Computed values

formula & symmetry & theory & E_form [eV per atom] \\
\hline
P4 Ru1 & C2/m, #12 & r2SCAN & -0.50 \\
Br1 Li3 S3 Ti1 & R3m, #160 & r2SCAN & -1.48 \\